Simulation summary

Formula  Symmetry  Case  Method  Strain normal to the (001) plane [%]
ThCr2Si2-type LaPd₂As₂  -  (001) biaxial strain, ε = +2%  LDA  -2.372
Pt₅Rh₃  #139  (001) biaxial strain, ε = +1%  PBEsol  -1.163
MnCoNi₄Al₄  #99  (001) biaxial strain, ε = +2%  PBE  -2.443
PbCuO₂  #129  (001) biaxial strain, ε = +0.8%  rev-vdW-DF2  -0.709